Simulation summary

[HSE06] Zn5I2O12 (Pn-3): calculated least direct gap = 2.69 eV, calculated band gap with spin-orbit coupling = 2.70 eV
[r²SCAN] BaGeO3 (Cmcm): calculated least direct gap = 4.28 eV